Simulation summary

Calculations on Lu2Si2O7 (C2/m) with r2SCAN yield a mean distance from the Lu site to its 6 nearest neighbours of 2.231 Å.
With PBE, we obtain for rhombohedral Lu2GaAlO6 (R3, rhombohedral) (remark: doubtful) a mean distance from the Lu site to its 6 nearest neighbours of 2.266 Å.
Calculations on monoclinic CaLuScTe2Se2 (P2/m, monoclinic) with PBEsol yield a mean distance from the Lu site to its 6 nearest neighbours of 2.871 Å.